Ga2O4Pb [Cc], biaxially strained by +1.5% in the (001) plane, cell otherwise fixed | GGA-PBE | E_strain 2.717 meV atom⁻¹ | average in-plane normal stress (+ tensile, − compressive) 2.009 GPa
NaNO2 [Imm2], +2% uniaxial strain along [010] | PBE+D3 | E_strain 0.772 meV atom⁻¹ | stress along the uniaxial loading direction (positive for tension) 1.041 GPa
HfO6SiSn [P2], under uniaxial strain of -1.5% in the [010] direction | PET-OMAD-S (machine-learned potential) | E_strain 0.509 meV atom⁻¹ | stress along the uniaxial loading direction (positive for tension) -0.542 GPa
ZnSiO3 (zinc metasilicate) [Ibam], +3% equibiaxial strain in (001) | GGA-PBEsol | E_strain 10.68 meV atom⁻¹ | average in-plane normal stress (+ tensile, − compressive) 4.199 GPa
2H-WSe2 [P63/mmc], +3% uniaxial strain along [11-20] | GFN1-xTB (tight binding) | E_strain 8.584 meV atom⁻¹ | stress along the uniaxial loading direction (positive for tension) 4.669 GPa
alpha-SnO [P4/nmm], +1.5% biaxial strain in the (001) plane, other dimensions held | PBE+D3(BJ) | E_strain 4.130 meV atom⁻¹ | average in-plane normal stress (+ tensile, − compressive) 2.463 GPa
Sr3Ru2O7 [I4/mmm], -1.2% uniaxial strain along [001] | MACE-MPA-0 (machine-learned potential) | E_strain 0.780 meV atom⁻¹ | stress along the uniaxial loading direction (positive for tension) -1.550 GPa
AgCu2Sn [Fm-3m], [110]–[001] shear strain: +1.5% | MACE-MPA-0 (machine-learned potential) | E_strain 0.537 meV atom⁻¹ | shear stress 0.713 GPa
wurtzite AlSb [P63mc], +1% biaxial strain in the (10-10) plane | GGA-PBE | E_strain 1.880 meV atom⁻¹ | average in-plane normal stress (+ tensile, − compressive) 1.010 GPa
cubic BaSnO3 [Pm-3m], +0.5% uniaxial strain along [111] | CHGNet 0.3.0 (machine-learned potential) | E_strain 0.143 meV atom⁻¹ | stress along the uniaxial loading direction (positive for tension) 0.631 GPa
TiO2 (titanium dioxide) [Fd-3m], -2.4% equibiaxial strain in (001) | PBE+U | E_strain 5.044 meV atom⁻¹ | average in-plane normal stress (+ tensile, − compressive) -1.299 GPa
B6Cr2Th [Immm], uniaxial [001] strain of -3%, laterally clamped | SevenNet-l3i5 (machine-learned potential) | E_strain 13.06 meV atom⁻¹ | stress along the uniaxial loading direction (positive for tension) -15.09 GPa
CoCuNiSn [P21/m], uniaxial [001] strain of +1.5%, laterally clamped | MACE-MPA-0 (machine-learned potential) | E_strain 2.075 meV atom⁻¹ | stress along the uniaxial loading direction (positive for tension) 3.181 GPa
PtPI, sheet, +4% biaxial strain in its plane | PET-MAD-S 1.6 (machine-learned potential) | E_strain 30.78 meV atom⁻¹ | average in-plane stress σ_2D (+ tensile, − compressive) 2.992 N/m
AsNbPTa [Pmm2], under uniaxial strain of -1.6% in the [010] direction | PET-OMAD-S (machine-learned potential) | E_strain 2.388 meV atom⁻¹ | stress along the uniaxial loading direction (positive for tension) -2.888 GPa
Hg2SSe [P3m1], +1.2% equibiaxial strain in (0001) | MACE-MPA-0 (machine-learned potential) | E_strain 1.857 meV atom⁻¹ | average in-plane normal stress (+ tensile, − compressive) 0.851 GPa
zinc-blende ZnS, -0.5% equibiaxial strain in (111) | GGA-PBEsol | E_strain 0.539 meV atom⁻¹ | average in-plane normal stress (+ tensile, − compressive) -0.851 GPa
Hf2InN5Sc2 [R-3m], under uniaxial strain of +2% in the [11-20] direction | MACE-MPA-0 (machine-learned potential) | E_strain 4.832 meV atom⁻¹ | stress along the uniaxial loading direction (positive for tension) 5.652 GPa
HfN2Zr [P-6m2], +0.75% equibiaxial strain in (10-10) | PET-OMat-S (machine-learned potential) | E_strain 1.953 meV atom⁻¹ | average in-plane normal stress (+ tensile, − compressive) 3.589 GPa
MoS4W, ultrathin sheet, strained -2% along both in-plane axes | PET-OMat-S (machine-learned potential) | E_strain 11.78 meV atom⁻¹ | average in-plane stress σ_2D (+ tensile, − compressive) -3.393 N/m
Ga2PSb [R3m], -3.6% biaxial strain in the (11-20) plane, other dimensions held | GGA-PBE | E_strain 32.25 meV atom⁻¹ | average in-plane normal stress (+ tensile, − compressive) -5.944 GPa
Hg3SeTe2 [P3m1], -3.6% uniaxial strain along [0001], other dimensions held | PET-OMAD-S (machine-learned potential) | E_strain 9.151 meV atom⁻¹ | stress along the uniaxial loading direction (positive for tension) -2.524 GPa
zinc-blende SiGe [F-43m], +1.6% biaxial strain in the (110) plane | WC | E_strain 6.145 meV atom⁻¹ | average in-plane normal stress (+ tensile, − compressive) 2.842 GPa
NiAs-type magnesium telluride [P63/mmc], biaxially strained by +2% in the (10-10) plane, cell otherwise fixed | SevenNet-l3i5+D3(BJ) (machine-learned potential) | E_strain 7.135 meV atom⁻¹ | average in-plane normal stress (+ tensile, − compressive) 2.161 GPa
Ni2GeSi [P21], +1% biaxial strain in the (001) plane | PET-OMat-S (machine-learned potential) | E_strain 0.826 meV atom⁻¹ | average in-plane normal stress (+ tensile, − compressive) 1.130 GPa
SeTeW, ultrathin sheet, strained +1.2% along both in-plane axes | GGA-PBEsol | E_strain 3.501 meV atom⁻¹ | average in-plane stress σ_2D (+ tensile, − compressive) 1.441 N/m
Al5PAs3Sb [Imm2], +1.2% biaxial strain in the (001) plane | PET-OMat-S (machine-learned potential) | E_strain 2.156 meV atom⁻¹ | average in-plane normal stress (+ tensile, − compressive) 1.171 GPa
Al4AsSb3 [R3m], +3% equibiaxial strain in (0001) | GGA-PBEsol | E_strain 17.63 meV atom⁻¹ | average in-plane normal stress (+ tensile, − compressive) 3.272 GPa
wurtzite boron arsenide [P63mc], -1.2% equibiaxial strain in (0001) | MACE-MPA-0 (machine-learned potential) | E_strain 4.267 meV atom⁻¹ | average in-plane normal stress (+ tensile, − compressive) -4.138 GPa
MoO12W3 [I4mm], under uniaxial strain of -0.8% in the [110] direction | PET-OMAD-S (machine-learned potential) | E_strain 0.585 meV atom⁻¹ | stress along the uniaxial loading direction (positive for tension) -1.600 GPa
O6ReW [P4/mmm], -3.6% equibiaxial strain in (001) | SevenNet-0 (machine-learned potential) | E_strain 83.24 meV atom⁻¹ | average in-plane normal stress (+ tensile, − compressive) -29.29 GPa
ZrTiS2Se2 [P3m1], -3% biaxial strain in the (0001) plane, other dimensions held | PBE+D3(BJ) | E_strain 19.13 meV atom⁻¹ | average in-plane normal stress (+ tensile, − compressive) -4.567 GPa